We ran SCAN on Ti3Mo2Si3C8 (P3m1) (remark: doubtful: it includes the strain energy of another functional's geometry) and found that its ΔH_f is 0.01 eV atom⁻¹.